At the DD-PBE0 on HSE06 geometries level, an Al–Si defect pair (AlHf–SiHf) in HfZrO$_4$ (Pc, #7) (polar orthorhombic phase, Hf and Zr in alternate (001) planes, charge 0, spin 1/2, about C1 symmetry, nucleus: Al with 6 O at 1.83 to 2.08 Å, part of the defect, 1.83 Å from the atom with the most spin) (remark: a lower, rearranged state exists; the isotropic part lacks core polarization) shows an isotropic component of the aluminum-27 hyperfine interaction of -28.8 MHz and a ²⁷Al anisotropic hyperfine constant b (A∥ = a + 2b) of 1.40 MHz. At the TASK on r2SCAN geometries level, Si$_3$Ge (P-4m2) with a substitutional As concentration of 3.8×10²⁰/cm³ (1.04% of Si lattice sites) (ordered alloy, periodic array of neutral dopants, site beside 2 Si and 2 Ge, at the undoped r2SCAN lattice, site symmetry mm2, no spin-orbit coupling) (remark: the same calculation in HSE06 missed its lab check; another form is close in energy, and other methods may prefer it) shows an optical effective mass for E ∥ c (pure host, rigid bands, equal electron count) of 0.345 m0 and an in-plane (⊥ c) electron optical mass for the rigid-band host at equal carrier concentration of 0.496 m0. At the r2SCAN molecular dynamics level, the recoil ejection of Br from the surface of Br-modified Si(100) (8.5 Br atoms/nm² added to the clean p(2×2) buckled-dimer surface) (kick along the outward normal to the Br atom, which has 1 Br-Si bond to the surface and is outermost, 1.18 nm² cell at 0 K, one trajectory after a recoil of 3.668 eV, the departing fragment being the kicked atoms with any ligands that hung on them, less any that have broken away) shows an elevation gain of the departing fragment at 17.47 fs of 0.51 Å, an elevation gain of the departing fragment at 38.66 fs of 1.03 Å, an elevation gain of the departing fragment at 66.48 fs of 1.54 Å, an elevation gain of the departing fragment at 126.1 fs of 2.00 Å, an elevation gain of the departing fragment at 233.42 fs of 2.54 Å and an elevation gain of the departing fragment at 281.12 fs of 3.02 Å. At the LDA on r2SCAN+rVV10 geometries level, the Pt(111)/w-AlN(0001)/Pt(111) capacitor in short circuit (8 cation planes thick, fcc Pt strained to fit the film, single domain, with 1/3 O added for each outermost cation at its top interface) (remark: not checked against measurements; an electrode reconstructed; an interface reacted; such voltages were far off in lab checks, mostly with the wrong sign) shows a built-in voltage V$_{bi}$ (top minus bottom electron barrier, D = 0) of -0.69 V. According to DFT-r2SCAN, an In atom (bonded to 6 O; 2.92 Å from the defect) at interstitial H (charge +1; as a hydroxyl; nearest metals In at 2.6 Å, In at 2.7 Å, In at 2.8 Å, In at 2.9 Å and In at 3.1 Å) in amorphous In-Zn-O with In:Zn = 5:1 (remark: not checked against measurements; a learned potential made the glass; without the cell's charged background, about 0.2 eV higher per unit of positive charge; with the core hole its sign may differ) has an In 1s XPS binding energy shift (initial-state approximation) referenced to the mean of all In sites in the defect-free film of -0.29 eV and an initial-state In 1s core-level binding energy shift relative to the same atom in the defect-free structure of 0.07 eV. At the DFT-r2SCAN level, an In atom (bonded to 5 O; to 6 O without the defect; 3.05 Å from the defect) at an O vacancy holding two H (charge 0; as two H on metals; the missing O was bonded to 2 In, 1 Ga and 1 Zn; nearest metals Zn at 1.7 Å, Ga at 2.0 Å, In at 2.8 Å, In at 2.8 Å and In at 3.2 Å) in amorphous phase of In-Ga-Zn-O with 3:2:1 cation stoichiometry (remark: not checked against measurements; a learned potential made the glass; includes a lasting rearrangement of the glass; with the core hole its sign may differ) shows an In 1s XPS binding energy shift (initial-state approximation) referenced to the mean of all In sites in the defect-free film of 0.59 eV and an initial-state In 1s core-level binding energy shift relative to the same atom in the defect-free structure of -0.01 eV. According to DFT-HSE06, an O vacancy with added H near the interface of HfO2 on Si(001) (6.5 Å into the amorphous HfO2 from interface 1, the upper (001) face of Si against HfO2) (remark: one site in one model; shallow levels aren't counted) has a defect charge stable across the Si bandgap of 1 e. According to LAK on r2SCAN geometries, an O atom (bonded to 2 In, 1 Ga and 1 Zn; 3.13 Å from the defect) at an O vacancy holding one H (charge -1; as H on metal; the missing O was bonded to 1 In, 1 Ga and 1 Zn; nearest metals Zn at 1.7 Å, Ga at 1.7 Å, In at 2.3 Å, In at 2.8 Å and Zn at 3.2 Å) in amorphous phase of In-Ga-Zn-O with 2:1:3 cation stoichiometry (remark: such values missed their lab check; a learned potential made the glass; it may ionize in a larger cell; metals trap two of the electrons, and in HSE06 such forms are almost never as stable as charge +1) has a ¹⁷O quadrupole coupling constant (C_Q) of -1.54 MHz. At the HSE06//r2SCAN+rVV10 level, one Zn atom adsorbed on clean p(2×2)-reconstructed Ge(100) with asymmetric dimers (remark: the same calculation in r2SCAN+rVV10 missed its lab check on barriers) shows an adatom migration barrier for hopping in the most favorable direction of 0.466 eV and an activation energy for adatom hopping in the second easiest direction of 0.629 eV. At the PBEsol on HSE06 geometries level, a Cl–Y defect pair (ClO–YAl) in α-Al$_2$O$_3$ (charge +2, spin 1/2, about C1 symmetry, nucleus: Cl with 3 Al at 2.15 to 2.25 Å and 1 Y at 2.55 Å, part of the defect, 6.12 Å from the atom with the most spin) shows a site spin magnetisation (Voronoi-cell integration) of 0.007 electrons. According to PBEsol ΔSCF on r2SCAN+rVV10 geometries, a C atom (in C6H18N3Ta; bonded to 3 H and N; one of 6 alike) of the adsorbed product of the step O-H* + O-Ta(NMe2)4* → (O)2Ta(NMe2)3* + HNMe2 (earlier: Ta(NMe2)5 binds at O-H and loses NMe2 as HNMe2) on a-InGaZnO$_4$ functionalized with OH at 6.9 groups/nm² (coverage 0.86 per nm²) (remark: not checked against measurements; one small patch, and a learned potential made the glass; the surface is metastable, as it has a lower form; the product may have lower forms) has a ΔE$_B$(C 1s) relative to C bonded to 3 H and N in the free Ta(NMe2)5 molecule of 0.28 eV. At the ωB97M-V/SMD//B3LYP-D4 level, HF$_2$⁻-mediated Al–N bond scission in the AlN model cluster Al(OH)F(H$_2$O)-NHAl(OH)$_2$(H$_2$O) in water (3 further explicit waters, etchant at 1 mol/L, a path on which the metal first binds the new group) (remark: this method missed its lab check; includes the metal's uptake of water; the metal may hold too few waters; forms with a further bridge, which can be much lower, were left out) shows a ΔE$_{elec}$ of the reactant complex vs. separated reactants of -112.7 kJ mol⁻¹, an electronic energy of the first transition state (Al–F bond formation with hydrogen transfer) with respect to the isolated reactants of -64.7 kJ mol⁻¹, an electronic energy of the 1st intermediate (target bond intact, non-water ligand added to the metal) minus the sum of the electronic energies of the isolated reactants of -140.2 kJ mol⁻¹, a TS2 electronic energy referenced to the free reactants (Al-F bond-forming step) of -102.5 kJ mol⁻¹, a ΔE$_{el}$ of INT2 vs. separated reactants (scissile bond intact, new non-aqua ligand on the metal) of -166.7 kJ mol⁻¹ and an electronic energy of the exit-channel complex relative to the separated-reactant asymptote of -189.8 kJ mol⁻¹. At the harmonic transition-state theory on optB88-vdW//rev-vdW-DF2 level, the reaction Co(tmeda)Cl2* → Co(CH3N(CH2)CH2CH2N(CH3)CH3)Cl2* + H* on Co/Si-terminated CoSi(100) precovered with 2.6 N(CH3)2 per nm² (1.56 nm² cell, tmeda: tetramethylethylenediamine) (remark: the same calculation in rev-vdW-DF2 missed its lab check on clean surfaces' barriers; an adsorbed state may be short-lived; the barrier may be far too high, as the path may not begin at the reactant's lowest pose; may be too fast, as any rise to the separated fragments isn't counted) shows a base-10 logarithm of the forward reaction rate constant in s⁻¹ at 200 °C of -2.8, a base-10 logarithm of the forward reaction rate constant in s⁻¹ at 300 °C of 0.0 and a base-10 logarithm of the forward reaction rate constant in s⁻¹ at 400 °C of 2.0. According to DFT-r2SCAN, Zn substituting for Ga near the interface of Al$_2$O$_3$ on GaN(0001) (3.4 Å into the GaN from interface 1, the Ga face, (0001), of GaN against Al2O3) (remark: one site in one model; the same calculation in HSE06 missed its lab check) has a thermodynamic charge transition level ε(0/-1) referenced to the GaN valence band maximum of 0.21 eV. At the DFT-r2SCAN level, Si at the Σ5 (310)[001] symmetric tilt grain boundary in bcc Ta (one solute atom per 1.04 nm²) (remark: only its sign was checked against measurements; the host has moments that may be an artifact; the cut leaves faces that lie above the crystal's plain ones) shows a Rice-Wang change in work of separation per solute atom, solute at its most stable site on either fracture surface (negative if embrittling) of -0.72 eV and a work of separation with solute minus that without, per area (solute at the most stable site of either fracture surface) of -0.11 J/m2. At the r2SCAN+rVV10 level, DMATMS on bare ZrN(100) (coverage 0.73 per nm², intact) shows a Bader net charge on the adsorbed molecule or its fragments of -0.15 e and an adsorbate-induced work function change of -0.52 eV. At the DFT-HSE06 level, oxygen-vacancy–nitrogen complex near the interface of an amorphous SiO$_2$ film on amorphous InGaZnO$_4$ (0.8 Å into the amorphous InGaZnO4 from interface 1) (remark: one site in one model; shallow levels aren't counted; includes a wider rearrangement of the stack; a more oxidized form may be more stable) shows a stable defect charge at E$_F$ − E$_V$ = 0, with E$_V$ that of a-InGaZnO$_4$ of 5 e. At the B3LYP-D4/C-PCM level, the third transition state in the aqueous cleavage of the Y-O bond of Y(OH)2(H2O)-OSi(OH)3 (a cluster model of a silicate of Y) by H3PO4 (3 further explicit waters, etchant at 1 mol/L, a path on which the metal first binds the new group; at this point: Y-O breaks) shows an absolute value of the imaginary frequency of 94 cm^-1. According to r2SCAN on HSE06 geometries, an Al–Ti defect pair (AlSi–TiHf) in zircon-type HfSiO$_4$ (charge +2, spin 3/2, about C1 symmetry, nucleus: Al with 4 O at 1.69 to 1.81 Å, part of the defect, 1.81 Å from the atom with the most spin) has a ²⁷Al quadrupolar coupling constant of -13.4 MHz and a site spin magnetisation (Voronoi-cell integration) of -0.010 electrons. At the HSE06 ΔSCF level, an O atom (bonded to 1 Si at 1.66 Å, 1 Al at 1.84 Å and 1 Zr at 2.24 Å; bonded to the added Al; 0.1 Å into the orthorhombic Hf0.5Zr0.5O2 from the interface) at an O vacancy with 2 Al in place of Zr and Hf beside it (charge 0; 1.2 Å into the orthorhombic Hf0.5Zr0.5O2 from the interface) in a stack of o-Hf$_{0.5}$Zr$_{0.5}$O$_2$(100)/a-SiO$_2$ heterostructure (remark: atoms' shifts narrowly missed their lab check; one small model of the interface; the alloy is an ordered stand-in) shows a ΔE$_B$(O 1s) relative to the same atom in the defect-free system of 0.50 eV. At the ωB97X-D3(BJ) level, the product complex for the gas-phase ligand-exchange reaction NbH$_2$F$_3$ + AlH$_3$ → NbH$_3$F$_2$ + AlH$_2$F (singlet) shows an entropy minus the summed entropies of the isolated reactants, all at 1 bar and 298 K of -141.4 J/(mol K), a r(F–Al) for the extra bond linking the two reactants of 1.86 Å, a Mayer bond order of the additional F–Al bond between the two reactants of 0.53 and a Hirshfeld group charge Q of the atoms originating from the first reactant of -0.05 e. According to LAK on r2SCAN geometries, an O atom (bonded to 3 In and 1 Zn; 3.22 Å from the defect) at an O vacancy with one H 2.3 Å away (charge -1; as H on metal; the missing O was bonded to 1 In and 3 Zn; the metals nearest to the vacant site are In at 1.5 Å, Zn at 1.7 Å, Zn at 1.9 Å, Zn at 2.4 Å and Zn at 3.4 Å) in amorphous In-Zn-O with In:Zn = 1:1 (remark: such values missed their lab check; a learned potential made the glass; it may ionize in a larger cell; metals trap two of the electrons, and in HSE06 such forms are almost never as stable as charge +1) has a ¹⁷O quadrupole coupling constant (C_Q) of 2.49 MHz. At the optB88-vdW//rev-vdW-DF2 level, the reaction W((CH3)3CN)2(N(CH3)2)2* → W((CH3)3CN)2(CH3NCH2)(N(CH3)2)* + H* on Si-terminated tetragonal WSi2(112) (remark: this method puts whole depositions too far uphill) shows a ΔE$_{rxn}$ (species adsorbed separately) of -0.01 eV. According to rev-vdW-DF2, an ordered monolayer of the phosphonic acid C12H11O3P (R-PO(OH)2 → RPO3H* + ½ H2, R = biphenyl-4-yl) on (0001) face of bare cobalt (4.76 molecules per nm², 2 per cell) has an average number of bonds between adsorbate and surface, N$_b$ of 3 per molecule and a bond length ⟨r(O_mol–Co_surf)⟩ of 2.12 Å. At the DFT-r2SCAN level, one carbon atom introduced into the amorphous Ru$_{37}$Ta$_{37}$N$_{26}$ structure (in one cell, at the highest saddle of the easiest endless path, with nearby atoms Ru 1.83, Ru 1.88, Ru 2.02, Ru 2.11 Å away) (remark: a learned potential made the glass) shows a q$_{Bader}$(C) of -0.83 e, an estimated carbon partial volume v_C of 10.3 Å3 and a maximum host-atom displacement d$_{max}$ (found for ruthenium) of 0.51 Å. At the HSE06//r2SCAN+rVV10 level, the reaction OH(surface) + HBr(g) → Br(surface) + H2O(g) on rearranged form of hydroxylated tetragonal SrTiO3(001), SrO-ended, with OH that bridge two Sr and lattice OH, after replacing 5.0 OH per nm² by Br (1.21 nm² cell) (remark: not checked against measurements; a rebuilt layer, which a real surface needn't reach) shows an integral reaction energy at this coverage, averaged from zero coverage of -0.87 eV and a coverage-averaged reaction energy, 3.3 nm⁻² → this coverage of -0.46 eV. According to r2SCAN on r2SCAN+rVV10 geometries, the adsorbed product of the step O-V(NMe2)3* + H2O → O-V(NMe2)2(OH)* + HNMe2 (earlier: V(NMe2)4 binds at O-H and loses NMe2 as HNMe2) on α-cristobalite SiO2(101) with 4.9 single silanols per nm² (coverage 0.61 per nm²) (remark: the product may have lower forms) has a vacuum level (VL) shift due to the adsorbate, referenced to the adsorbate-free surface of -0.92 eV. At the r2SCAN+rVV10 level, Ge-doped orthorhombic Pbcn Hf$_{0.75}$Zr$_{0.25}$O$_2$ with 3.12% of cation sites doped (stress-free, one quasi-random Hf23Zr8GeO64 cell) shows an effective coordination number of oxygen of 2.9 and an average first-shell bond length of O of 2.076 Å. According to HSE06 ΔSCF on r2SCAN geometries, F on O's site next to F on O's site in alpha-quartz GeO2 (P3121) (charge 0, atom: F with 1 Ge at 1.78 Å, part of the defect) (remark: such values missed their lab check, which had only other elements) has a F 1s BE shift referenced to the fluorine-on-oxygen defect with charge +1 of -3.37 eV. At the r2SCAN+rVV10 on rev-vdW-DF2 geometries level, an ordered monolayer of the thiol C6HF5S (R-SH → RS* + H*, R = pentafluorophenyl, H* on a surface anion) on bare wurtzite ZnO(10-10) (2.39 molecules per nm², 2 per cell) (remark: not checked against measurements) shows a monolayer formation energy per molecule from the uncoated substrate and the vapor (negative values favorable) of -2.50 eV. At the DFT-r2SCAN level, F-43m InSb containing 4.5×10²⁰ cm⁻³ of Al_In defects (3.12% of In sites) (periodic array of neutral dopants, at the undoped r2SCAN+rVV10 lattice, no spin-orbit coupling) (remark: not checked against measurements) shows a ΔE$_{VBM}$ (doped minus undoped, host cores aligned) of -0.017 eV, a spectral weight retained by the valence band edge of 99 %, a VBM weight on Al of 0.2 %, a CBM shift upon doping, with host-core alignment of 0.007 eV, a Bloch spectral weight of the CB edge of 100 % and a fraction of the conduction band edge state on aluminum of 1.0 %. At the r2SCAN+rVV10 level, Al+W co-substituted HfO$_2$ with the tetragonal P42/nmc structure (cation-site fractions: 6.25% Al, 3.12% W) (stress-free, one quasi-random Hf29Al2WO64 cell) (remark: the tetragonal cell is distorted, and is tetragonal only on average) shows a density ρ of 10.103 g cm⁻³ and an effective polar-mode frequency of 259 cm^-1.